Simulation summary

SCAN+rVV10 run on Pt3Ir6ZrHf2 (C2/m, monoclinic) finished: formation energy = -1.0 eV/atom
DFT-PBEsol run on Ba3OTe2 (P-3m1) finished: formation energy = -1.9 eV/atom